r²SCAN+U predicts that the ytterbium nickel aluminum oxide Yb₆Ni₃Al₇O₂₄ in R3̄c (remark: the magnetic order is undecided) has a magnetic moment of 0.07 Bohr magnetons per atom.